DFT results

hcp Ni [P63/mmc], -3% biaxial strain in the (10-10) plane, other dimensions held
functional: MACE-MPA-0 (machine-learned potential)
remark: without LO-TO splitting
highest-frequency Γ mode without LO–TO splitting: 336 cm^-1

CoNi2Sn [P4/mmm]
functional: DFT-PBEsol
length of lattice vector a: 3.646 angstrom
lattice constant c: 3.734 angstrom
ρ$_{calc}$: 9.869 g/cm³
average nearest-neighbor distance: 2.578 angstrom